Crystal & Space group & Case & Method & Remark & Result \\
\hline
TiMn$_2$Be & Fm$\bar{3}$m & - & r²SCAN & - & V/N 12.2 Å³/atom \\
La$_2$Co$_{15}$Br$_2$ & P$\bar{3}$ & - & r²SCAN & - & ε$_{misfit}$ for the best simple lattice match to h-BN(0001) without symmetry breaking 1.3 % \\
MnTi$_2$Cl$_6$ & C2/c & - & r2SCAN+U & - & theoretical smallest direct gap 2.20 eV \\
wurtzite LiCl & - & partner: Li(001) & r²SCAN & - & work of adhesion at the interface with Li(001) calculated with the r2SCAN functional 0.23 J m⁻²; wetting ratio W$_{ad}$/2γ with Li(001) (r²SCAN) 0.25; γ$_{int}$ with Li(001) (r2SCAN) 0.48 J m⁻² \\
α-HoSF & - & - & HSE06 & 4f levels left out & theoretical smallest direct gap 2.12 eV \\
MnCoB & P4/mbm & - & r²SCAN & - & magnetic moment 1.49 μB/atom \\
SrMn$_2$As$_2$ & P$\bar{3}$m1 & - & r²SCAN & - & enthalpy of formation -0.93 eV per atom \\
Heusler Co$_2$MnSb & - & double counting: fixed, kelvin: 600 & PBEsol+DMFT at 600 K with a fixed double counting & - & magnetic-ion PDOS normalized to the total DOS at the poorer DMFT gap edge (0 when the gap is absent or determined by a wide band) 0.0 % \\